We ran G0W0@ωB97X-D3(BJ)//ωB97X-D3(BJ) on gaseous BrF2 (name: bromine difluoride) (remark: not checked against measurements) and found that its vertical ionization energy from occupied level 1 (counted from the HOMO, degenerate levels as one) is 12.0 eV, its vertical ionization energy from occupied level 2 (counted from the HOMO, degenerate levels as one) is 12.4 eV, its vertical ionization energy from occupied level 3 (counted from the HOMO, degenerate levels as one) is 12.5 eV, its vertical ionization energy from occupied level 4 (counted from the HOMO, degenerate levels as one) is 14.1 eV, its vertical ionization energy from occupied level 5 (counted from the HOMO, degenerate levels as one) is 14.5 eV and its vertical ionization energy from occupied level 6 (counted from the HOMO, degenerate levels as one) is 15.3 eV.

When gaseous Ti(NEt2) (name: (diethylamido)titanium) is calculated with G0W0@ωB97X-D3(BJ)//ωB97X-D3(BJ) (remark: not checked against measurements; a ground state's spin is unsure), the vertical ionization energy from occupied level 1 (counted from the HOMO, degenerate levels as one) is 6.0 eV, the vertical ionization energy from occupied level 2 (counted from the HOMO, degenerate levels as one) is 6.4 eV, the vertical ionization energy from occupied level 3 (counted from the HOMO, degenerate levels as one) is 6.8 eV, the vertical ionization energy from occupied level 4 (counted from the HOMO, degenerate levels as one) is 7.8 eV, the vertical ionization energy from occupied level 5 (counted from the HOMO, degenerate levels as one) is 10.6 eV and the vertical ionization energy from occupied level 6 (counted from the HOMO, degenerate levels as one) is 11.9 eV.

When gaseous MgBr (name: magnesium monobromide) is calculated with G0W0@ωB97X-D3(BJ)//ωB97X-D3(BJ) (remark: not checked against measurements), the vertical ionization energy from occupied level 1 (counted from the HOMO, degenerate levels as one) is 7.9 eV, the vertical ionization energy from occupied level 2 (counted from the HOMO, degenerate levels as one) is 10.3 eV, the vertical ionization energy from occupied level 3 (counted from the HOMO, degenerate levels as one) is 11.3 eV, the vertical ionization energy from occupied level 4 (counted from the HOMO, degenerate levels as one) is 11.7 eV and the vertical ionization energy from occupied level 5 (counted from the HOMO, degenerate levels as one) is 22.8 eV.

When gaseous RuFCl3 (name: trichlorofluororuthenium) is calculated with G0W0@ωB97X-D3(BJ)//ωB97X-D3(BJ) (remark: not checked against measurements; a ground state's spin is unsure), the vertical ionization energy from occupied level 1 (counted from the HOMO, degenerate levels as one) is 10.2 eV, the vertical ionization energy from occupied level 2 (counted from the HOMO, degenerate levels as one) is 12.0 eV, the vertical ionization energy from occupied level 3 (counted from the HOMO, degenerate levels as one) is 12.4 eV, the vertical ionization energy from occupied level 4 (counted from the HOMO, degenerate levels as one) is 13.3 eV, the vertical ionization energy from occupied level 5 (counted from the HOMO, degenerate levels as one) is 13.9 eV and the vertical ionization energy from occupied level 6 (counted from the HOMO, degenerate levels as one) is 14.0 eV.

When gaseous NbO2(OH) (name: hydroxodioxoniobium) is calculated with G0W0@ωB97X-D3(BJ)//ωB97X-D3(BJ) (remark: not checked against measurements), the vertical ionization energy from occupied level 1 (counted from the HOMO, degenerate levels as one) is 10.7 eV, the vertical ionization energy from occupied level 2 (counted from the HOMO, degenerate levels as one) is 11.3 eV, the vertical ionization energy from occupied level 3 (counted from the HOMO, degenerate levels as one) is 11.6 eV, the vertical ionization energy from occupied level 4 (counted from the HOMO, degenerate levels as one) is 12.2 eV, the vertical ionization energy from occupied level 5 (counted from the HOMO, degenerate levels as one) is 12.9 eV and the vertical ionization energy from occupied level 6 (counted from the HOMO, degenerate levels as one) is 13.3 eV.

When gaseous Si(OH)(OMe)3 (name: hydroxytrimethoxysilane) is calculated with G0W0@ωB97X-D3(BJ)//ωB97X-D3(BJ), the vertical ionization energy from occupied level 1 (counted from the HOMO, degenerate levels as one) is 11.0 eV, the vertical ionization energy from occupied level 2 (counted from the HOMO, degenerate levels as one) is 11.4 eV, the vertical ionization energy from occupied level 3 (counted from the HOMO, degenerate levels as one) is 11.8 eV, the vertical ionization energy from occupied level 4 (counted from the HOMO, degenerate levels as one) is 12.4 eV, the vertical ionization energy from occupied level 5 (counted from the HOMO, degenerate levels as one) is 12.8 eV and the vertical ionization energy from occupied level 6 (counted from the HOMO, degenerate levels as one) is 13.6 eV.

We ran G0W0@ωB97X-D3(BJ)//ωB97X-D3(BJ) on gaseous MgFCl (name: chlorofluoromagnesium) and found that its vertical ionization energy from occupied level 1 (counted from the HOMO, degenerate levels as one) is 11.9 eV.

We ran G0W0@ωB97X-D3(BJ)//ωB97X-D3(BJ) on gaseous ScEtCl2 (name: dichloro(ethyl)scandium) (remark: not checked against measurements) and found that its vertical ionization energy from occupied level 1 (counted from the HOMO, degenerate levels as one) is 9.5 eV, its vertical ionization energy from occupied level 2 (counted from the HOMO, degenerate levels as one) is 11.5 eV, its vertical ionization energy from occupied level 3 (counted from the HOMO, degenerate levels as one) is 11.7 eV, its vertical ionization energy from occupied level 4 (counted from the HOMO, degenerate levels as one) is 12.1 eV, its vertical ionization energy from occupied level 5 (counted from the HOMO, degenerate levels as one) is 12.7 eV and its vertical ionization energy from occupied level 6 (counted from the HOMO, degenerate levels as one) is 13.4 eV.

When gaseous GeCl2(CO) (name: carbonyldichlorogermanium) is calculated with G0W0@ωB97X-D3(BJ)//ωB97X-D3(BJ), the vertical ionization energy from occupied level 1 (counted from the HOMO, degenerate levels as one) is 10.2 eV, the vertical ionization energy from occupied level 2 (counted from the HOMO, degenerate levels as one) is 11.2 eV, the vertical ionization energy from occupied level 3 (counted from the HOMO, degenerate levels as one) is 11.6 eV, the vertical ionization energy from occupied level 4 (counted from the HOMO, degenerate levels as one) is 12.0 eV, the vertical ionization energy from occupied level 5 (counted from the HOMO, degenerate levels as one) is 12.5 eV and the vertical ionization energy from occupied level 6 (counted from the HOMO, degenerate levels as one) is 13.2 eV.

When gaseous WMe5 (name: pentamethyltungsten) is calculated with G0W0@ωB97X-D3(BJ)//ωB97X-D3(BJ) (remark: not checked against measurements), the vertical ionization energy from occupied level 1 (counted from the HOMO, degenerate levels as one) is 6.7 eV, the vertical ionization energy from occupied level 2 (counted from the HOMO, degenerate levels as one) is 9.4 eV, the vertical ionization energy from occupied level 3 (counted from the HOMO, degenerate levels as one) is 10.1 eV, the vertical ionization energy from occupied level 4 (counted from the HOMO, degenerate levels as one) is 10.7 eV, the vertical ionization energy from occupied level 5 (counted from the HOMO, degenerate levels as one) is 11.7 eV and the vertical ionization energy from occupied level 6 (counted from the HOMO, degenerate levels as one) is 12.4 eV.

When gaseous Te(iPr)Cl (name: chloro(isopropyl)tellurium) is calculated with G0W0@ωB97X-D3(BJ)//ωB97X-D3(BJ), the vertical ionization energy from occupied level 1 (counted from the HOMO, degenerate levels as one) is 8.1 eV.

When gaseous SiCl(OMe) (name: chloro(methoxo)silicon) is calculated with G0W0@ωB97X-D3(BJ)//ωB97X-D3(BJ), the vertical ionization energy from occupied level 1 (counted from the HOMO, degenerate levels as one) is 9.9 eV, the vertical ionization energy from occupied level 2 (counted from the HOMO, degenerate levels as one) is 11.8 eV, the vertical ionization energy from occupied level 3 (counted from the HOMO, degenerate levels as one) is 12.4 eV, the vertical ionization energy from occupied level 4 (counted from the HOMO, degenerate levels as one) is 12.5 eV, the vertical ionization energy from occupied level 5 (counted from the HOMO, degenerate levels as one) is 14.9 eV and the vertical ionization energy from occupied level 6 (counted from the HOMO, degenerate levels as one) is 16.2 eV.

When gaseous AlHI (name: hydridoiodoaluminium) is calculated with G0W0@ωB97X-D3(BJ)//ωB97X-D3(BJ) (remark: not checked against measurements), the vertical ionization energy from occupied level 1 (counted from the HOMO, degenerate levels as one) is 8.2 eV, the vertical ionization energy from occupied level 2 (counted from the HOMO, degenerate levels as one) is 10.1 eV, the vertical ionization energy from occupied level 3 (counted from the HOMO, degenerate levels as one) is 10.2 eV, the vertical ionization energy from occupied level 4 (counted from the HOMO, degenerate levels as one) is 11.1 eV, the vertical ionization energy from occupied level 5 (counted from the HOMO, degenerate levels as one) is 11.6 eV and the vertical ionization energy from occupied level 6 (counted from the HOMO, degenerate levels as one) is 13.6 eV.

We ran G0W0@ωB97X-D3(BJ)//ωB97X-D3(BJ) on gaseous HfCl(NH2)3 (name: triamidochlorohafnium) (remark: not checked against measurements) and found that its vertical ionization energy from occupied level 1 (counted from the HOMO, degenerate levels as one) is 9.7 eV, its vertical ionization energy from occupied level 2 (counted from the HOMO, degenerate levels as one) is 9.9 eV, its vertical ionization energy from occupied level 3 (counted from the HOMO, degenerate levels as one) is 11.4 eV, its vertical ionization energy from occupied level 4 (counted from the HOMO, degenerate levels as one) is 12.2 eV, its vertical ionization energy from occupied level 5 (counted from the HOMO, degenerate levels as one) is 13.0 eV and its vertical ionization energy from occupied level 6 (counted from the HOMO, degenerate levels as one) is 13.7 eV.

We ran G0W0@ωB97X-D3(BJ)//ωB97X-D3(BJ) on gaseous Ru(PF3)2 (name: bis(trifluorophosphine)ruthenium) (remark: not checked against measurements; a ground state's spin is unsure) and found that its vertical ionization energy from occupied level 1 (counted from the HOMO, degenerate levels as one) is 7.7 eV, its vertical ionization energy from occupied level 2 (counted from the HOMO, degenerate levels as one) is 8.8 eV, its vertical ionization energy from occupied level 3 (counted from the HOMO, degenerate levels as one) is 9.4 eV, its vertical ionization energy from occupied level 4 (counted from the HOMO, degenerate levels as one) is 9.6 eV, its vertical ionization energy from occupied level 5 (counted from the HOMO, degenerate levels as one) is 10.1 eV and its vertical ionization energy from occupied level 6 (counted from the HOMO, degenerate levels as one) is 13.0 eV.

When gaseous Me2SO (name: dimethyl sulfoxide) is calculated with G0W0@ωB97X-D3(BJ)//ωB97X-D3(BJ), the vertical ionization energy from occupied level 1 (counted from the HOMO, degenerate levels as one) is 9.2 eV, the vertical ionization energy from occupied level 2 (counted from the HOMO, degenerate levels as one) is 10.4 eV, the vertical ionization energy from occupied level 3 (counted from the HOMO, degenerate levels as one) is 12.9 eV, the vertical ionization energy from occupied level 4 (counted from the HOMO, degenerate levels as one) is 13.9 eV, the vertical ionization energy from occupied level 5 (counted from the HOMO, degenerate levels as one) is 14.1 eV and the vertical ionization energy from occupied level 6 (counted from the HOMO, degenerate levels as one) is 15.0 eV.